Simulation summary

crystal, case, theory, remark, result
vacuum-separated ZrO2 (111) slab containing 4 cation planes and constructed from the non-centrosymmetric orthorhombic structure (space group Pca2_1), "polar axis c, with 4 H2O taken up on each face and 1 × (H⁺ taken off on the positive face and H⁺ added on the negative face) per 46 Å² cell", r2SCAN+rVV10, not checked against measurements, effective coordination number in cation layer 1 (counted from the polarization's positive face) 6.9; effective coordination number in cation layer 2 (counted from the polarization's positive face) 6.8; effective coordination number in cation layer 3 (counted from the polarization's positive face) 6.7; effective coordination number in cation layer 4 (counted from the polarization's positive face) 6.7
a free-standing (101) film of 6 cation layers cut from tetragonal (P42/nmc) HfO2, "indexed on a 3.6 × 3.6 × 5.2 Å cell, with 2 H2O taken up on each face per 45 Å² cell", r2SCAN+rVV10, not checked against measurements; sensitive to the arrangement of H, effective coordination number in cation layer 1 (counted from the face with the higher vacuum level) 6.3; effective coordination number in cation layer 2 (counted from the face with the higher vacuum level) 6.4; effective coordination number in cation layer 3 (counted from the face with the higher vacuum level) 6.5; effective coordination number in cation layer 4 (counted from the face with the higher vacuum level) 6.6; effective coordination number in cation layer 5 (counted from the face with the higher vacuum level) 6.4; effective coordination number in cation layer 6 (counted from the face with the higher vacuum level) 6.3
vacuum-separated Hf0.5Zr0.5O2 (101) slab containing 8 cation planes and constructed from the non-centrosymmetric orthorhombic structure (space group Pca2_1), "polar axis c, Hf and Zr in alternate planes, with 1 × (OH⁻ added on the positive face and H⁺ added on the negative face) per 37 Å² cell", r2SCAN+rVV10, not checked against measurements, effective coordination number in cation layer 1 (counted from the polarization's positive face) 5.2; effective coordination number in cation layer 2 (counted from the polarization's positive face) 6.8; effective coordination number in cation layer 3 (counted from the polarization's positive face) 6.8; effective coordination number in cation layer 4 (counted from the polarization's positive face) 6.7; effective coordination number in cation layer 5 (counted from the polarization's positive face) 6.8; effective coordination number in cation layer 6 (counted from the polarization's positive face) 6.8